Simulation summary

1. triclinic Rb₂Li₂SiO₄ (P1̄, triclinic): DFT (r2SCAN) calculated band gap 3.2 eV
2. trigonal Hf₄HgC₃Bi₂ (P3̄m1, trigonal): a learned potential, which relaxed it where DFT didn't volume, as a learned potential alone relaxes it 18.48 Å³ per atom, formation energy, as a learned potential alone relaxes it -0.786 eV per atom, energy above rivals, as a learned potential alone relaxes it -12 meV per atom
3. orthorhombic Ni₄SiP (Pmn2₁, orthorhombic): DFT (r2SCAN) density 7.38 g/cm³, energy above competing phases 36 meV/atom, cohesive energy 4.94 eV/atom, states at Fermi level 0.56 per eV per atom
4. CsCl-type YAu: DFT (PBE) density 10.13 g/cm³, energy above competing phases 29 meV/atom, cohesive energy 4.49 eV/atom, states at Fermi level 0.56 per eV per atom